Calculated properties

Crystal & Symmetry & Method & Calculated energy band gap [eV] \\
\hline
InAl3O6 & R3 & PW91 & 3.5 \\